According to r²SCAN+rVV10, the reaction O-H* + HfCp2Cl2 → O-Hf(C5H5)2Cl* + HCl (HfCp2Cl2 = dichlorobis(cyclopentadienyl)hafnium) on amorphous SiO2 with 4.1 OH per nm² (1.45 nm² cell) (remark: this method missed its lab check on barriers; a lower path may exist; one patch of a glass that a learned potential made; the slab has a lower form) has a transition-state energy relative to the separated reactants of -0.45 eV.